{"formula": "ZrSSe (Se-Zr-S from the bottom) on ZrSe2 at an upper-layer sliding of 7/12 of the long cell diagonal from AbC CbA stacking", "case": "sites lettered from the bottom, anions in capitals, strained to a common lattice, AbC AcB is at 1/3", "xc": "r2SCAN+rVV10", "remark": "not checked against measurements", "energy referenced to the AbC AcB stacking order [meV per unit cell]": 8.77, "interlayer spacing d (between the facing atomic planes) [Å]": 3.217, "out-of-plane potential difference (top minus bottom, in vacuum) [mV]": 34.5}
{"formula": "antiparallel bilayer of CdI2-type ZnCl2 on HfS2 in AbC CbA stacking", "case": "sites lettered from the bottom, anions in capitals, strained to a common lattice", "xc": "r2SCAN+rVV10", "remark": "not checked against measurements", "energy referenced to the AbC AcB stacking order [meV per unit cell]": 58.67, "interlayer spacing d (between the facing atomic planes) [Å]": 3.637, "out-of-plane potential difference (top minus bottom, in vacuum) [mV]": 77.8}